First-principles data

aqueous GeF3-OSiH3 + H3PO4 reaction (Ge–O cleavage, SiGe oxide cluster model), microsolvated by 3 extra waters, 1 mol/L etchant, associative route
functional: ωB97M-V/SMD//B3LYP-D4
remark: this method missed its lab check; in ωB97M-V/SMD it lies below a neighboring minimum, so is no barrier from that side
TS3 free energy referenced to the free reactants (H transfer, 25 °C): -43.9 kJ/mol

wet-etch step in which H3PO4 in water breaks the Si-O bond of the SiO2 cluster model SiF3-OSi(OH)2F, microsolvated by 3 extra waters, 1 mol/L etchant, associative route
functional: ωB97M-V/SMD//B3LYP-D4
remark: this method missed its lab check; in ωB97M-V/SMD it lies below a neighboring minimum, so is no barrier from that side
TS3 free energy referenced to the free reactants (H transfer, 25 °C): 23.1 kJ/mol

aqueous-phase reaction of H3PO4 with SiH2(OSiH3)–OSiH3 (hydrogen silsesquioxane cluster model) that breaks the Si–O bond, microsolvated by 3 extra waters, 1 mol/L etchant, associative route
functional: ωB97M-V/SMD//B3LYP-D4
remark: this method missed its lab check; in ωB97M-V/SMD it lies below a neighboring minimum, so is no barrier from that side
ΔG‡ for Si-O bond cleavage via TS3 measured from the separated reactants at 25 °C: 53.5 kJ/mol

the aqueous cleavage of the Nb-N bond of NbO(OH)2-NHNbO(OH)2 (a cluster model of the oxidised surface of a nitride of Nb) by H2O2 (keeping its O-O bond), 3 further explicit waters, etchant at 1 mol/L, a path on which the metal first binds the new group
functional: ωB97M-V/SMD//B3LYP-D4
remark: this method missed its lab check; no saddle was found, so a constrained structure stands in for it; in ωB97M-V/SMD it lies below a neighboring minimum, so is no barrier from that side; includes the metal's uptake of water; the metal may hold too few waters; forms with a further bridge, which can be much lower, were left out
ΔG‡ for Nb-N bond cleavage via TS3 measured from the separated reactants at 25 °C: -40.2 kJ/mol

Si-O bond-breaking step in the aqueous etch of Si(CH3)(OH)2-OSiH3 (low-k organosilicate glass cluster model) by two HF, associative reaction path, 1 M etchant as a preformed complex, 3 added explicit waters
functional: ωB97M-V/SMD//B3LYP-D4
remark: this method missed its lab check; in ωB97M-V/SMD it lies below a neighboring minimum, so is no barrier from that side
ΔG‡ for Si-O bond cleavage via TS3 measured from the separated reactants at 25 °C: 44.4 kJ/mol

aqueous-phase hydrolysis of the Si-O linkage by H3O⁺ in the SiF3-OSi(OH)2F cluster representing SiO2, microsolvated by 3 extra waters, 1 mol/L etchant, associative route
functional: ωB97M-V/SMD//B3LYP-D4
remark: this method missed its lab check; in ωB97M-V/SMD it lies below a neighboring minimum, so is no barrier from that side; probably too high, as the hydronium must stay beside the bond
TS3 free energy referenced to the free reactants (H transfer, 25 °C): 63.7 kJ/mol

Si–N bond cleavage in SiF3-NHSiH3 (a silicon nitride cluster model) by OH⁻ with N(CH3)4⁺ in aqueous solution, associative reaction path, 1 M etchant as a preformed complex, 3 added explicit waters
functional: PBE0-D3(BJ)/SMD//B3LYP-D4
remark: this method missed its lab check; in ωB97M-V/SMD it lies below a neighboring minimum, so is no barrier from that side
TS3 free energy referenced to the free reactants (H transfer, 25 °C): -31.1 kJ/mol
ΔG_TS4 relative to the sum of the isolated reactants (Si-N scission, T = 25 °C): -34.7 kJ/mol

Si-N cleavage reaction in silicon nitride wet etching by aqueous HF2⁻ (model cluster SiF3-NHSiH3), no further explicit waters, etchant at 1 mol/L, associative path
functional: DLPNO-CCSD(T)/CBS//B3LYP-D4 plus ωB97M-V/SMD solvation
remark: this method missed its lab check; no saddle was found, so a constrained structure stands in for it; with so few waters the separated reactants lie too high, so the etchant seems too reactive
ΔG‡ for Si-N bond cleavage via TS3 measured from the separated reactants at 25 °C: -71.6 kJ/mol

the aqueous cleavage of the Y-O bond of Y(OH)2(H2O)-OY(OH)2(H2O) (a cluster model of Y2O3) by HF with H3O⁺, 3 further explicit waters, etchant at 1 mol/L, its parts already together, a path on which the metal first binds the new group
functional: ωB97M-V/C-PCM//B3LYP-D4
remark: this method missed its lab check; in ωB97M-V/SMD it lies below a neighboring minimum, so is no barrier from that side; includes the metal's uptake of water; the metal may hold too few waters; forms with a further bridge, which can be much lower, were left out
ΔG‡ for Y-O bond cleavage via TS3 measured from the separated reactants at 25 °C: -184.3 kJ/mol

wet-etch step in which HF in water breaks the Si-Ge bond of the SiGe cluster model SiH(OH)2-GeH3, microsolvated by 3 extra waters, 1 mol/L etchant, associative route
functional: ωB97M-V/SMD//B3LYP-D4
remark: this method missed its lab check; in ωB97M-V/SMD it lies below a neighboring minimum, so is no barrier from that side
TS3 free energy referenced to the free reactants (H transfer, 25 °C): 27.8 kJ/mol

the aqueous cleavage of the In-As bond of InCl2(H2O)-AsH2 (a cluster model of InAs) by HF, 3 further explicit waters, etchant at 1 mol/L, a path on which the metal first binds the new group
functional: LC-ωPBE-D3(BJ)/SMD//B3LYP-D4
remark: this method missed its lab check; the vibrations don't confirm a saddle; includes the metal's uptake of water; the metal may hold too few waters
ΔG‡ for In-As bond cleavage via TS3 measured from the separated reactants at 25 °C: 33.9 kJ/mol

Ge–Si bond oxidation in GeH(OH)2-SiH3 (SiGe cluster model) by aqueous H2O2, extra explicit H2O: 3, etchant: 1 mol/L, reaction type: multistep oxidation
functional: r2SCAN-D4/SMD//B3LYP-D4
remark: this method missed its lab check; no saddle was found, so a constrained structure stands in for it
Gibbs energy ΔG of transition state 3 (silicon–oxygen bond formation) at 25 °C with respect to the reactants at infinite separation: 46.6 kJ/mol

reaction of Si(NH2)2F-NHSiH3 (Si3N4 cluster model) with two HF in water to break the Si–N bond, associative reaction path, 1 M etchant as a preformed complex, 3 added explicit waters
functional: PBE0-D3(BJ)/SMD//B3LYP-D4
remark: this method missed its lab check; in ωB97M-V/SMD it lies below a neighboring minimum, so is no barrier from that side
Gibbs energy ΔG of transition state 3 (silicon–fluorine bond formation) at 25 °C with respect to the reactants at infinite separation: -46.1 kJ/mol

splitting of the Si–N linkage of Si(OSiH3)(NH2)2-NHSiH3 (a molecular model of silicon oxynitride) by the OH⁻ anion in aqueous media, microsolvated by 3 extra waters, 1 mol/L etchant, associative route
functional: r2SCAN-D4/SMD//B3LYP-D4
remark: this method missed its lab check; in ωB97M-V/SMD it lies below a neighboring minimum, so is no barrier from that side
ΔG‡ for Si-N bond cleavage via TS3 measured from the separated reactants at 25 °C: 44.3 kJ/mol

the aqueous cleavage of the Si-O bond of SiF3-OSiH3 (a cluster model of SiO2) by H2F3⁻, 3 further explicit waters, etchant at 1 mol/L, associative path
functional: ωB97M-V/C-PCM//B3LYP-D4
remark: this method missed its lab check; in ωB97M-V/SMD it lies below a neighboring minimum, so is no barrier from that side
TS3 free energy referenced to the free reactants (H transfer, 25 °C): -26.9 kJ/mol

aqueous etch step in which acetic acid breaks the Ga-P bond of the GaP model cluster Ga(OH)2(H2O)-PH2, 3 additional explicit water molecules, 1 M etchant, pathway in which the metal first binds the incoming group
functional: ωB97M-V/C-PCM//B3LYP-D4
remark: this method missed its lab check; in ωB97M-V/SMD it lies below a neighboring minimum, so is no barrier from that side; includes the metal's uptake of water; the metal may hold too few waters
ΔG‡ for Ga-P bond cleavage via TS3 measured from the separated reactants at 25 °C: -12.8 kJ/mol

Si-N cleavage reaction in silicon nitride wet etching by aqueous HF2⁻ (model cluster Si(NH2)(OH)2-N(SiH3)2), microsolvated by 3 extra waters, 1 mol/L etchant, associative route
functional: PBE0-D3(BJ)/SMD//B3LYP-D4
remark: this method missed its lab check; in ωB97M-V/SMD it lies below a neighboring minimum, so is no barrier from that side
TS3 free energy referenced to the free reactants (H transfer, 25 °C): 35.8 kJ/mol

splitting of the Si–N linkage of Si(OSiH3)3-NHSiH3 (a molecular model of silicon oxynitride) by the OH⁻ anion in aqueous media, microsolvated by 3 extra waters, 1 mol/L etchant, associative route
functional: ωB97M-V/C-PCM//B3LYP-D4
remark: this method missed its lab check; in ωB97M-V/SMD it lies below a neighboring minimum, so is no barrier from that side
G_rel of the 3rd TS (Si–N bond scission with H transfer, T = 25 °C, zero at isolated reactants): 17.4 kJ/mol

Si-Si bond cleavage in Si(SiH3)2(OH)-SiH3 (a cluster model of silicon) by F⁻ in aqueous solution, microsolvated by 6 extra waters, 1 mol/L etchant, associative route
functional: r2SCAN-D4/SMD//B3LYP-D4
remark: this method missed its lab check; in ωB97M-V/SMD it lies below a neighboring minimum, so is no barrier from that side
TS3 free energy referenced to the free reactants (H transfer, 25 °C): 45.0 kJ/mol

OH⁻-induced Si–Si cleavage of SiH2(SiH3)-SiH3 in water (cluster model for Si), microsolvated by 3 extra waters, 1 mol/L etchant, associative route
functional: LC-ωPBE-D3(BJ)/SMD//B3LYP-D4
remark: this method missed its lab check; in ωB97M-V/SMD it lies below a neighboring minimum, so is no barrier from that side
TS3 free energy referenced to the free reactants (H transfer, 25 °C): 53.8 kJ/mol

Si-Si bond cleavage in SiH2(OH)-SiF3 (a cluster model of silicon) by F⁻ in aqueous solution, microsolvated by 3 extra waters, 1 mol/L etchant, associative route
functional: ωB97M-V/SMD//B3LYP-D4
remark: this method missed its lab check; no saddle was found, so a constrained structure stands in for it; in ωB97M-V/SMD it lies below a neighboring minimum, so is no barrier from that side
Gibbs energy ΔG of transition state 3 (silicon–oxygen bond formation) at 25 °C with respect to the reactants at infinite separation: -10.2 kJ/mol

aqueous-phase scission of the silicon–oxygen bond in Si(OH)F2-OSiH3 (a molecular model for SiO2) by the HF2⁻ ion, microsolvated by 4 extra waters, 1 mol/L etchant, associative route
functional: PBE0-D3(BJ)/SMD//B3LYP-D4
remark: this method missed its lab check; in ωB97M-V/SMD it lies below a neighboring minimum, so is no barrier from that side
TS3 free energy referenced to the free reactants (H transfer, 25 °C): 2.2 kJ/mol

OH⁻-induced Si–H bond rupture in SiH(SiH3)2-H (a molecular model of silicon) in aqueous media, microsolvated by 3 extra waters, 1 mol/L etchant, associative route
functional: PBE0-D3(BJ)/SMD//B3LYP-D4
remark: this method missed its lab check; in ωB97M-V/SMD it lies below a neighboring minimum, so is no barrier from that side
TS3 free energy referenced to the free reactants (H transfer, 25 °C): 53.2 kJ/mol

aqueous cleavage of the Si-O bond of Si(OH)3-OSi(OH)3 (a cluster model of SiO2) by water (helped by acetic acid), microsolvated by 3 extra waters, 1 mol/L etchant, associative route
functional: ωB97M-V/C-PCM//B3LYP-D4
remark: this method missed its lab check; in ωB97M-V/SMD it lies below a neighboring minimum, so is no barrier from that side
ΔG‡ for Si-O bond cleavage via TS3 measured from the separated reactants at 25 °C: 66.1 kJ/mol